Computed values

Formula & Case & Method & Substitution energy [eV] \\
\hline
rutile TiO$_{2}$ & $\mathrm{Ge_{Ti}}$ center, site fraction 1/8 & PET-OMAD-S (machine-learned potential) & 4.3 \\